Simulation summary

At the harmonic phonons in HSE06 (as a correction to r2SCAN's) level, SrY2O4 [Pnma] shows a HSE06-calculated single-axis √⟨u²⟩ of O at T = 298 K of 0.082 Å and an O-projected mean phonon frequency ⟨ω⟩ from HSE06 of 370 cm⁻¹.
According to harmonic phonons in HSE06 (as a correction to r2SCAN's), orthorhombic SrGa2B2O7 [Cmcm] has a HSE06-calculated single-axis √⟨u²⟩ of O at T = 298 K of 0.102 Å and an O-projected mean phonon frequency ⟨ω⟩ from HSE06 of 510 cm⁻¹.